{"compound": "CdBe4Te5", "space_group": "I-4, no. 82", "method": "r2SCAN meta-GGA", "electronic contribution to the dielectric constant from r2SCAN": 7.13}
{"compound": "CsCaInO3", "space_group": "Cmcm, no. 63", "method": "r2SCAN meta-GGA", "average volume per atom [Å³ per atom]": 20}
{"compound": "η-Nb3Ni2Si", "method": "DFT (PBEsol)", "heat of formation [eV atom⁻¹]": -0.4}
{"compound": "Sr2NiNbO6", "space_group": "I4/m, no. 87", "method": "r2SCAN, for the best-conducting or the mean polarisation", "remark": "above a zero of ε1 at 0.93 eV that is too damped to count", "energy of the lowest-lying plasmon mode for the most conducting or the mean polarization [eV]": 6.40}
{"compound": "Y2NiGaGe5", "space_group": "Amm2, no. 38", "method": "r2SCAN meta-GGA", "r2SCAN electron-phonon resistivity at room temperature in the lowest-resistivity direction [μΩ-cm]": 33.06, "ratio of the largest to the smallest principal resistivity calculated with r2SCAN": 5.37, "r2SCAN electron-phonon resistivity at 77 K in the Ziman approximation [μΩ-cm]": 8.39, "temperature coefficient of the phonon-limited resistivity at room temperature in r2SCAN [% per K]": 0.352, "Drude relaxation time at room temperature (r2SCAN) [fs]": 6.0, "plasma energy ħω_p (r2SCAN) [eV]": 4.25}
{"compound": "Sr5Si7", "space_group": "P21/m", "method": "r2SCAN+rVV10", "volumetric mass density [g/cm3]": 3.49, "energy relative to the most stable decomposition products [meV/atom]": 12, "energy of cohesion [eV atom⁻¹]": 4.11, "D(EF) [per eV per atom]": 0.37}
{"compound": "Y4Pd3Al16 (0 0 1) surface", "space_group": "P4/mmm, no. 123", "method": "r2SCAN meta-GGA", "surface energy σ [J/m2]": 1.2}
{"compound": "Hf3Se2", "space_group": "I4/mmm, no. 139", "method": "optB86b-vdW", "average volume per atom [Å³ per atom]": 21}
{"compound": "CsCo3O6", "space_group": "C2/m", "method": "HSE06 hybrid DFT", "theoretical minimum direct energy gap [eV]": 2.70}
{"compound": "AgAsO2", "space_group": "C2, no. 5", "method": "HSE06 hybrid DFT", "theoretical minimum direct energy gap [eV]": 3.85, "theoretical band gap in the presence of spin-orbit coupling [eV]": 3.62}
{"compound": "SnO (1 3 1) surface", "space_group": "Cmcm, no. 63", "method": "r2SCAN+rVV10", "remark": "perhaps lowered by a distortion", "surface energy σ [J/m2]": 0.3}
{"compound": "Cu2ZnSiSe3S", "space_group": "Cm, no. 8", "method": "r2SCANh", "average volume per atom [Å³ per atom]": 20}